First-principles data

Cr4TaTi (F-43m) | optB88-vdW | formation energy: -0.12 eV/atom
BaSbH (R3m) | r2SCAN-L | formation energy: -0.74 eV/atom
Ga4V2Sc (I4/mmm) | HSE06 | formation energy: -0.49 eV/atom
YScAu2O6 (P2/m) | SevenNet-0 (machine-learned potential) | formation energy: -1.81 eV/atom
SrCaZnGa (F-43m) | SevenNet-0 (machine-learned potential) | formation energy: -0.30 eV/atom
Zn3Se2Te (C222) | PET-OMat-S+D3(BJ) (machine-learned potential) | formation energy: -0.44 eV/atom
Pt6WTa (P-6m2) | mBEEF | formation energy: -0.53 eV/atom
RbRhSe2 (R3m) | r²SCAN | formation energy: -0.84 eV/atom